When Ag1 C8 Cu1 N6 in Cm, #8 is calculated with rev-vdW-DF2, the formation energy referenced to the Ima2 phases of AgC₄N₃ and CuC₄N₃ is 0.019 meV/atom.